Simulation summary

At the GGA-PBEsol level, orthorhombic CoNi intermetallic (#51) (under an applied pressure of 10 GPa) shows a longest Co–X distance (X = first-shell neighbor) of 2.437 Å and a volume strain ε_V of -3.820 %.
According to LAK, monoclinic BaLaBS4 (#12) (remark: doubtful: it includes the strain energy of another functional's geometry) has a formation energy from the elements of -1.88 eV/atom.